[ωB97M-V//ωB97X-D3(BJ)] gas-phase dissociation SiMe2I2⁻ → SiMeI2 + CH3⁻ (remark: not checked against measurements): dissociation energy at 0 K = 4.52 eV